First-principles data

According to rev-vdW-DF2, the band of the Si-O stretch of O bonded to Hf and Si (mixed with the Hf-O stretch of O bonded to Hf and Si; motion of the slab's own bonds; one mode per cell) at the reacting site after the step O-HfCl3* + glycol → O-HfCl2(OCH2CH2OH)* + HCl (earlier: HfCl4 binds at O-H and loses Cl as HCl) on SiO2(101) (α-cristobalite, 4.9 single silanols/nm²) (in-plane cell area of 1.6 nm²) (remark: the product may have lower forms) has a mean length of the bonds involved in the stretch of 1.626 Å.